First-principles data

compound  system  theory  remark  result
AlCl3 adsorption on AlN(10-10) bearing Al–NH2 and N–H terminations, one per top atom  coverage 1.08 per nm², intact  ωB97M-V//r2SCAN+rVV10  not checked against measurements  adsorption energy using one-half the total energy of free Al2Cl6 as the zero -1.81 eV
AlCl3 on unpassivated RuAl(110)  coverage 1.00 per nm², intact  vdW-DF2  the same calculation in r2SCAN+rVV10 missed its lab check; at best metastable, as a reacted form is lower in r2SCAN+rVV10  adsorption energy using one-half the total energy of free Al2Cl6 as the zero -0.98 eV
AlCl3 adsorbed on a free monolayer of WSe2  coverage 0.66 per nm², intact  RPBE-D3//r2SCAN+rVV10  not checked against measurements  adsorption energy using one-half the total energy of free Al2Cl6 as the zero -0.29 eV
AlCl3 adsorbed on bare Cu(100)  coverage 0.99 per nm², intact  vdW-DF2  the same calculation in r2SCAN+rVV10 missed its lab check  adsorption energy using one-half the total energy of free Al2Cl6 as the zero -0.35 eV
AlMe2Cl on the clean, unpassivated MgO(100) surface  coverage 0.71 per nm², intact  HSE06-D3//r2SCAN+rVV10  not checked against measurements  adsorption energy referenced to ½ [Me2AlCl]2 -1.90 eV
AlMe3 adsorbed on α-cristobalite SiO2(101) with 4.9 Si-H per nm²  coverage 0.61 per nm², intact  ωB97M-V//r2SCAN+rVV10  not checked against measurements  adsorption energy referenced to half a gas-phase Al2Me6 dimer -0.15 eV
AlMe2Cl adsorbed on θ-TaN(0001), with a full layer of NH in the places of the next N  coverage 1.12 per nm², intact  vdW-DF2  not checked against measurements; an idealized termination  adsorption energy referenced to ½ [Me2AlCl]2 -0.15 eV
AlMe2Cl adsorbed on amorphous HfO2 with 6.7 F per nm²  coverage 0.84 per nm², intact  RPBE-D3//r2SCAN+rVV10  not checked against measurements; one small patch, and a learned potential made the glass; the surface is metastable, as it has a lower form  adsorption energy referenced to ½ [Me2AlCl]2 -1.04 eV